OFR2 predicts that RuTa8 (I4/mmm) (under biaxial strain of +3% in the (100) plane) has a mean density of states in a window of roughly ±0.2 eV centred on EF of 0.995 states/eV per atom.